First-principles data

compound  symmetry  theory  shear modulus [GPa]  Young's modulus [GPa]  Poisson ratio  density [g/cm³]  hydrostatic bulk modulus [GPa]  universal anisotropy index
orthorhombic BaMg₂Pd  Cmcm  r2SCAN  17.9  45.4  0.27  4.43  31.6  0.36
AgScS2  P-3m1  r2SCAN  19.8  54.9  0.38  4.68  77.5  5.3